First-principles data

the reaction cyclo[C(C)CHCHC(CC)CHCH]* → CHCHC(CC)CHCHCC* on Ru(0001) by r2SCAN+rVV10//rev-vdW-DF2 (remark: the same calculation in rev-vdW-DF2 missed its lab check) -> E_TS − E_IS, with the adsorbed reactant as initial state 1.28 eV